Simulation summary

We ran vdW-DF3-opt1 on HfPt₂S₆ (space group R3̄) and found that its harmonic average of the effective mass of holes over crystal directions is 1.243 m0. When RhClI2 (space group C2/m) is calculated with PET-MAD-S 1.6+D3(BJ) (machine-learned potential), the G_H is 12.10 GPa, the VRH Young's modulus is 30.78 GPa and the ν (Hill average) is 0.272.